Calculated properties

r2SCAN run on TaCoIrNi in Pmmm, orthorhombic finished: ΔEf = -0.41 eV/atom
PBEsol run on K2ZnCl4 in C2/m, monoclinic finished: ΔEf = -1.60 eV/atom
PET-OMAD-S (machine-learned potential) run on Au3AgIn3Sb2 in C222_1, orthorhombic finished: ΔEf = -0.11 eV/atom
r2SCAN run on LaNiAs in P6_3/mmc, hexagonal finished: ΔEf = -1.20 eV/atom
PET-OMAD-S+D3(BJ) (machine-learned potential) run on Sr6N2BiAs in Fm-3m, cubic finished: ΔEf = -1.05 eV/atom
LDA run on In3AlGa2As3Sb3 in P31m, trigonal (remark: doubtful: it includes the strain energy of another functional's geometry) finished: ΔEf = -0.17 eV/atom
PBEsol run on NaRhS2 in R-3m, rhombohedral finished: ΔEf = -0.81 eV/atom
PET-MAD-S 1.6 (machine-learned potential) run on LuCuCdAs2 in P3m1, trigonal finished: ΔEf = -0.71 eV/atom
optB88-vdW run on KSeO4 in P-1, triclinic (remark: doubtful: it relaxed to a cell whose proportions differ from the given one's by over 8%) finished: ΔEf = -0.98 eV/atom
rVV10 run on C10H8Br2Cl2N2Pt in P-1, triclinic finished: ΔEf = -0.18 eV/atom
LDA run on SnGe4SSe4 in R3m, rhombohedral (remark: doubtful: it includes the strain energy of another functional's geometry) finished: ΔEf = -0.32 eV/atom
r2SCAN run on Ta2TiGe3C6 in P3m1, trigonal finished: ΔEf = 0.16 eV/atom
LDA run on Sr2CaSn3O9 in Pm, monoclinic (remark: doubtful: it includes the strain energy of another functional's geometry) finished: ΔEf = -2.70 eV/atom
HSE06 run on Ga2AlN2Sb in P3m1, trigonal (remark: doubtful: it includes the strain energy of another functional's geometry) finished: ΔEf = -0.45 eV/atom
PBEsol run on NiCu3Al4 in Cmmm, orthorhombic finished: ΔEf = -0.33 eV/atom
N12 run on LuIn2BiTe4 in P2/m, monoclinic finished: ΔEf = -0.47 eV/atom